Simulation summary

According to EAM (force field), Fe2Co2PtNi (space group P4/mmm) has a C44 of 120.2 GPa. In experiments on As (R-3m), the C44 is 22.6 GPa (α-As). At the PET-OMAD-S+D3(BJ) (machine-learned potential) level, gray As (space group R3̄m) shows a C44 of 62.62 GPa.